* Ti4PdPtNi2Si4 in Pm, #6: hybrid DFT (HSE06) ⟨d⟩ from the Ti site to its 10 NNs 2.693 Å